Calculated properties

Task: estimate the r2SCAN + spin-orbit coupling result for cubic CrMo (space group Pm-3m, #221).
Answer: orbital moments (spins along a, Mo) -0.007 μB

Q: What does r²SCAN give for Ba2Ag2Au3 (space group Cmcm)?
A: The unscreened plasma energy of free electrons is 2.91 eV, the least unscreened plasma energy over polarisations is 2.52 eV, the lowest plasmon is 7.12 eV, the plasmonic quality −ε1/ε2 at 633 nm is 0.35, the sunlight absorbed by an opaque piece is 44 % and the daylight through a 10 nm film is 37 %.

Task: estimate the HSE06 result for NpP2IO8 (space group P-1).
Answer: computed least direct gap 0.09 eV

Q: What does r2SCAN+rVV10 give for hexagonal Ba3Ir (space group P6_3/mcm, #193)?
A: The states at the Fermi level per eV per atom of its element (Ba 5d) is 0.62 and the states at the Fermi level per eV per atom of its element (Ir 5d) is 0.15.

Task: estimate the r²SCAN result for monoclinic ClK4NpO10S2 (space group P2/c, #13).
Answer: volume 17.7 Å³/atom

Q: What does r²SCAN give for Eu2Zn2As3 (space group C2/m)?
A: The permittivity at 633 nm (ε1) is 12 and the permittivity at 633 nm (ε2) is 6.1.

Task: estimate the r²SCAN result for hexagonal Ga3PdRu2Sc3 (space group P-62m, #189).
Answer: field gradient Vzz (Ga) 5.28 ×10²¹ V/m², field gradient's asymmetry (Ga) 0.46, quadrupole coupling size (Ga) 21.8 MHz and highest NQR line (Ga) 11.3 MHz

Task: estimate the r²SCAN result for tetragonal AlLa5Pd2 (space group I4/mcm, #140).
Answer: interband ε2 (0.5 eV) 111, interband ε2 (0.75 eV) 74, interband ε2 (1 eV) 47, interband ε2 (1.25 eV) 37, interband ε2 (1.5 eV) 29 and interband ε2 (2 eV) 18